Computed values

Q: What does transition-state theory on ωB97M-V//r²SCAN+rVV10 give for the reaction [C6H6N]* + HfCpCl3 → Cl* + [C6H6N]Hf(C5H5)Cl2 (HfCpCl3 = trichloro(cyclopentadienyl)hafnium) at a full inhibitor layer of aniline (bound by aniline + OH* → C6H6N* + H2O; 4.2 per nm²), less one molecule per cell, on amorphous HfO2 with 6.7 OH per nm² (1.19 nm² cell, gas at 10 Pa) (remark: not checked against measurements; from a constrained structure, not a true saddle; one patch of a glass that a learned potential made; with estimated vibrations)?
A: The Arrhenius activation energy of the reaction from the adsorbed state (250 °C) is 0.73 eV, the log10 of the rate constant of the reaction from the adsorbed state in s⁻¹ (250 °C) is 4.9 and the log10 of the reaction probability per collision (250 °C) is -4.8.

Task: estimate the transition-state theory on ωB97M-V//r²SCAN+rVV10 result for the reaction [C7H17NO2Si]H* + Ru(EtCp)2 → [C7H17NO2Si]Ru(EtCp)* + EtCpH (Ru(EtCp)2 = bis(ethylcyclopentadienyl)ruthenium) at a full inhibitor layer of (3-aminopropyl)triethoxysilane (bound by APTES + H* → SiC7H18NO2* + C2H6O; 1.4 per nm²) on a-SiO2 (4.1 OH/nm²) (cell footprint 1.45 nm², gas pressure set to 10 Pa) (remark: not checked against measurements; an unconfirmed saddle; one patch of a glass that a learned potential made; the slab has a lower form; with estimated vibrations).
Answer: Arrhenius activation energy of the reaction from the adsorbed state (250 °C) 3.14 eV, log10 of the reverse rate constant in s⁻¹ (250 °C) 9.0 and log10 of the reaction probability per collision (250 °C) -29.0